Simulation summary

Compound  Symmetry  Method  Net magnetic moment [μB per atom]
orthorhombic Bi2W2O9  Pbcn, orthorhombic  r²SCAN  0.00
orthorhombic BaSnS3  Pnma, orthorhombic  r2SCAN+rVV10  0.00
rhombohedral ZnAlSbSe  R3m, rhombohedral  HSE06+D3  0.00
La3Mg7Tl4  C2/m  r²SCAN  0.00
tetragonal TiWZn  P4/nmm, tetragonal  r²SCAN  0.00
trigonal Ba2Pd12As7  P-3, trigonal  r²SCAN  0.00
tetragonal Tl2FeF5  P4/mmm, tetragonal  r²SCAN  0.00
Al4V2O9  P-3c1  r²SCAN  0.00